Computed values

HCOOH(ads) → COOH(ads) + H(ads) on Ir(111) at a F precoverage of 11.6 nm⁻², 1.03 nm² cell
functional: harmonic transition-state theory on rev-vdW-DF2
remark: this method missed its lab check on clean surfaces' barriers
log₁₀ of the forward rate constant k_f (s⁻¹) at 200 °C: 4.4
log₁₀ of the forward rate constant k_f (s⁻¹) at 300 °C: 5.8
log₁₀ of the forward rate constant k_f (s⁻¹) at 400 °C: 6.8
common logarithm of the rate constant of the back reaction in s⁻¹ per site, at 300 °C and unit coverages: 3.1

(benzene)(1,3-cyclohexadiene)ruthenium adsorbed on Ru(0001), with a quarter layer of O in hcp hollows (2×2), coverage 0.99 per nm², intact
functional: r2SCAN+rVV10
adsorption-induced deformation energy of the surface: 0.04 eV
distortion energy of the adsorbate, E_dist,ads: 0.39 eV
interaction energy between the distorted adsorbate and distorted surface: -1.81 eV
nonlocal vdW term of the adsorption energy: -0.85 eV

otherwise hydrogen-covered GaN(0001) surface, reaction CH3* + H* → CH2* + H2(g) (elimination from an adsorbed fragment; the group's H leaves with the other site's H) at two neighbouring top atoms (Ga-CH3 and Ga-H), H on three top atoms in four, 1.05 nm² cell
functional: r2SCAN+rVV10
remark: not checked against measurements
activation energy E_a: 2.40 eV
reverse activation energy from the adsorbed products: 0.55 eV

Re(0001) + 3.8 Cl nm⁻² (terrace), etch step *ReCl + *Cl → ReCl2(g) (the Re is an adatom, and takes Cl from the terrace), 1.05 nm² cell
functional: transition-state theory on RPBE//r2SCAN+rVV10
remark: not checked against measurements; a higher saddle may lie on the way; the products lie above the transition state
log10 of the rate constant of the barrier-crossing step at 25 °C, with k in s⁻¹: 3.3
log10 of the rate constant of the barrier-crossing step at 250 °C, with k in s⁻¹: 7.4
log10 of the rate constant of the barrier-crossing step at 600 °C, with k in s⁻¹: 9.6

a-InGaZnO₄ obtained at a quenching rate of 270 K ps⁻¹, Ga atom (bonded to 4 O; 3.21 Å from the defect) at an O vacancy holding one H (charge -1; as H on metal; the missing O was bonded to 2 In and 1 Ga; nearest metals Zn at 1.5 Å, In at 1.9 Å, Zn at 2.1 Å, Zn at 2.6 Å and Ga at 3.0 Å)
functional: r²SCAN
remark: not checked against measurements; a learned potential made the glass; metals trap two of the electrons, and in HSE06 such forms are almost never as stable as charge +1; includes a lasting rearrangement of the glass; without the cell's charged background, about 0.2 eV higher per unit of positive charge; with the core hole its sign may differ
initial-state Ga 1s core-level shift (CLS) from the mean Ga binding energy in the defect-free film: 0.10 eV
Ga 1s BE shift (initial state only, same atom, defective minus pristine): -0.01 eV

hydrogen-covered Si(001)-(2×1) surface, apart from the reaction site, with one carbon atom in the nearest equivalent top-layer site that has no bond to the reaction site, reaction SiH2Cl2(g) → SiH2Cl* + Cl* (dissociative adsorption) at the two atoms of one dimer (bare Si and bare Si), 2.36 nm² cell
functional: transition-state theory on HSE06-D3(BJ)//r2SCAN+rVV10 with a ωB97M-V cluster correction
remark: r2SCAN+rVV10 missed its lab check on barriers
log10 r (r in s⁻¹ per free site), from the gas phase at 1 Torr and 400 °C: 3.6
log10 r (r in s⁻¹ per free site), from the gas phase at 1 Torr and 600 °C: 3.2
log10 r (r in s⁻¹ per free site), from the gas phase at 1 Torr and 800 °C: 2.9
log10 r (r in s⁻¹ per free site), from the gas phase at 1 Torr and 1000 °C: 2.8
log10(k/s⁻¹) from the adsorbed state at 400 °C: 10.4
log10(k/s⁻¹) from the adsorbed state at 600 °C: 10.7

the product complex of the gas-phase silylation RhCl3 + Si2H6 → Rh(SiH3)Cl2 + SiH3Cl, singlet
functional: ωB97X-D3(BJ)
d(Si–Cl) for the bond formed by the reaction: 2.01 Å
Mayer bond order of the new Si–Cl bond made by the reaction: 1.26

zinc-blende SiGe (F-43m), vacancy of Si, an ordered alloy, net spin 1 μB at charge +1 and 0 μB at charge 0
functional: r²SCAN
remark: the spin is unsure
mass-weighted structural difference ΔQ = (Σ m_i ΔR_i²)^½ between charge states +1 and 0: 4.44 amu^½ Å
maximum atomic displacement between charge states +1 and 0: 0.21 Å

gaseous GeHEt⁻, doublet, anion of: ethylhydridogermanium
functional: ωB97X-D3(BJ)
zero point energy (ZPE): 1.898 eV

h-BN (P63/mmc), Pt on B's site
functional: DD-RSH-CAM
nearest-neighbor Pt-N distance (charge state -2): 2.10 Å
displacement of Pt from the lattice site in charge state -2: 1.35 Å
nearest-neighbor Pt-N distance (charge state -3): 2.02 Å
displacement of Pt from the lattice site in charge state -3: 1.07 Å

gas-phase dissociation GaHEt2 → GaEt2 + H
functional: PBE0-D3(BJ)//ωB97X-D3(BJ)
remark: not checked against measurements
0 K bond dissociation energy: 3.25 eV

MeOH adsorbed on Si(111), with one H on each top Si atom, coverage 0.87 per nm², intact
functional: RPBE-D3//r2SCAN+rVV10
remark: not checked against measurements
adsorbate binding energy E_b (more negative = stronger binding): -0.17 eV

coincidence interface of Ru(0001) with two sheets of graphene, matched at 13:16 surface cells, rotated by 13.9°, graphene strained by -1% and -1%
functional: RPBE+D4
remark: the same calculation in r2SCAN missed its lab check; an idealized interface; a lower structure may exist; its dispersion energy is unsure
work of adhesion per unit area: 0.88 J/m2

an N vacancy near the interface of Si3N4 on the polar faces of GaN, 3.9 Å into the GaN from interface 1, the Ga face, (0001), of GaN against Si3N4, total charge +1, reaction: the N vacancy + H2 → 2 H on its cations
functional: r²SCAN
remark: one path at one site in one model; not checked against measurements
activation energy of the forward reaction: 0.12 eV
energy of the transition state relative to the final state: 2.15 eV
ΔE_rxn: -2.02 eV

intralayer S interstitial in free-standing monolayer GaS
functional: dielectric-dependent range-separated hybrid r2SCAN
remark: one charge is never the lowest in HSE06 (negative U); a charge is only barely stable; such values missed their lab check
trap level E_t − E_v (+1/0): 0.46 eV
donor ionization energy (+1/0): 3.83 eV
CTL (+1/0) w.r.t. vacuum: -6.88 eV

reaction CF₃CH=CHF(g) + e⁻ → CF₃CHCH(g) + F⁺(g) + 2e⁻, parent molecule: (E)-1,3,3,3-tetrafluoropropene
functional: PBE0-D3(BJ)//ωB97X-D3(BJ)
thermochemical reaction threshold ΔE(0 K): 22.70 eV

amorphous indium gallium zinc oxide with an atomic ratio of In:Ga:Zn = 2:2:1, Ga atom (bonded to 5 O at 1.82 to 2.07 Å), defect-free, quenched sample 7
functional: r²SCAN
remark: such values missed their lab check; a learned potential made the glass
⁷¹Ga NMR quadrupolar coupling parameter C_Q: -16.5 MHz
asymmetry η_Q of the quadrupole coupling tensor: 0.68

WOF₄* + Si* → WOF₃* + SiF* on Si-terminated tetragonal WSi₂(112)
functional: rev-vdW-DF2
remark: this method missed its lab check
transition-state energy relative to the separately adsorbed reactants: 0.39 eV

transition state of the gas-phase reaction MoOF4 + SiF(OSiH3)3 → Mo(OSi(OSiH3)3)F5, singlet path; second reactant: a molecular model of a fluoride; surface modeled: silica
functional: ωB97X-V
imaginary-mode wavenumber (magnitude): 143 1/cm
total Hirshfeld charge of the reactant 1 fragment: 0.07 e

zinc blende InP, hydrogen–carbon complex (Hᵢ–C_P), charge 0, C3v symmetry, atom: the defect's H, with 1 C as neighbours
functional: r²SCAN
ω_E (stiffest axis, all other atoms clamped): 2740 1/cm
single-atom vibrational frequency along the axis of intermediate stiffness with all other atoms frozen: 645 1/cm
single-atom vibrational frequency in the softest direction with all other atoms frozen: 644 1/cm

vacuum-separated ZrO₂ (011) slab containing 8 cation layers and constructed from the monoclinic structure (space group P21/c), with 3 H2O taken up on each face per 38 Å² cell
functional: one-shot HSE06 on r2SCAN+rVV10 orbitals and geometries
remark: not checked against measurements; sensitive to the arrangement of H; the k-mesh can miss a band edge
ionisation potential averaged over the two faces: 6.80 eV
electron affinity χ (two-surface average): 1.23 eV
theoretical bandgap (counting any surface states): 5.58 eV

amorphous Ga-Zn-O with Ga:Zn = 1:2, O atom (bonded to 2 Ga and 1 Zn; 2.71 Å from the defect) at interstitial H (charge -1; as a hydroxyl; nearest metals Ga at 2.4 Å, Zn at 2.5 Å, Zn at 2.5 Å, Zn at 2.6 Å and Zn at 3.0 Å)
functional: r²SCAN
remark: such values missed their lab check; a learned potential made the glass; it may ionize in a larger cell; metals trap two of the electrons, and in HSE06 such forms are almost never as stable as charge +1
¹⁷O quadrupolar coupling constant C_Q: 5.08 MHz
asymmetry η_Q of the quadrupole coupling tensor: 0.23

Si solute atom in the [001]-tilt Σ5 (210) symmetric grain boundary of bcc W, one solute atom per 0.90 nm²
functional: PBEsol
remark: the same calculation in r2SCAN missed its lab check
minimum segregation energy over all sites, relative to a substitutional site in bulk W (negative if bound): -2.06 eV

OH-terminated amorphous HfO₂ (6.7 OH nm⁻²), reaction O-H* + HfI4 → O-HfI3* + HI at a full inhibitor layer of (dimethylamino)trimethylsilane (bound by SiMe3(NMe2) + H* → SiC3H9* + C2H7N; 2.5 per nm²), 1.19 nm² cell, gas at 10 Pa
functional: transition-state theory on ωB97M-V//r2SCAN+rVV10
remark: not checked against measurements; one patch of a glass that a learned potential made; with estimated vibrations
log10(net TOF / s⁻¹) at 150 °C, without competing reactions: -4.4
log10(net TOF / s⁻¹) at 250 °C, without competing reactions: -1.9
log10(net TOF / s⁻¹) at 350 °C, without competing reactions: -1.8

pristine Mo(110), surface Mo atom (bonded to 10 Mo, and to Cl of the adsorbate; level with the adsorbate-free surface's top heavy atom; one of 5 alike) beside the adsorbed product of the step MoO2Cl* → MoO2* + Cl* (earlier: MoO2Cl2 dissociates at its bond to Cl), coverage 0.89 per nm²
functional: RPBE ΔSCF on r2SCAN+rVV10 geometries
remark: its lab check passed, but had no case like this; the product may have lower forms
E_B(Mo 3d5/2) (E_F = 0, calibrated to one experimental line): 227.72 eV
Mo 3d5/2 binding energy shift relative to the substrate peak: -0.18 eV

gas-phase ion-pair formation e⁻ + ZnMe2 → ZnMe⁺ + CH3⁻ + e⁻
functional: r2SCAN-D4//ωB97X-D3(BJ)
remark: not checked against measurements
thermochemical reaction threshold ΔE(0 K): 10.51 eV

Al on In's site with added H near the interface of amorphous HfO2 on amorphous In3GaZn2O8, 1.5 Å into the amorphous In3GaZn2O8 from interface 1
functional: HSE06
remark: one site in one model; the passivant doesn't stay bonded at the defect; its depth differs with its charge; not checked against measurements
passivation reaction energy referenced to H₂ molecules, with the Fermi level at mid-gap of amorphous In₃GaZn₂O₈ (negative = exothermic): -2.04 eV

the reaction CH3C* → CH2C* + H* on Al-terminated RuAl(100)
functional: rev-vdW-DF2
remark: this method missed its lab check
intrinsic activation energy of the surface step, from the adsorbed reactant: 0.70 eV

the gas-phase dissociation Cu(NMe2)⁺ → Cu + NMe2⁺
functional: ωB97M-V//ωB97X-D3(BJ)
remark: not checked against measurements; unsure, as CCSD(T) disagrees; a structure keeps a stray imaginary mode; a ground state's spin is unsure; the ion is taken intact, though it has a lower isomer
0 K dissociation energy: 4.00 eV

B2 TiRh, r2SCAN structure
functional: HSE06
remark: the lattice has imaginary phonons at 295 K in one or more functionals
ρλ at constant λ: 5.61 ×10⁻¹⁶ Ω m²

surface of amorphous Al₂O₃, initially clean, on which O atoms at an areal density of 9.9 nm⁻² have each been replaced with 2 F, removal of one surface atom as AlF3(g), 1.11 nm² cell
functional: r2SCAN+rVV10
remark: not checked against measurements; a rebuilt layer, which a real surface needn't reach; an upper bound; one patch of a glass that a learned potential made; the slab may be too thin
lowest removal energy found among the sites, with any ligands supplied by the surface: 3.40 eV

wurtzite Al0.75Sc0.25N with Ca on 4.17% of the cation sites and O on 4.17% of the anion sites, stress-free, one quasi-random Al34Sc12Ca2N46O2 cell, single domain
functional: HSE06
remark: the same calculation in r2SCAN+rVV10 missed its lab check
d33: 16.1 pm/V
d31: -6.0 pm/V
d15: -2.8 pm/V
effective piezoelectric coefficient d33,f of a clamped film along c: 9.64 pm/V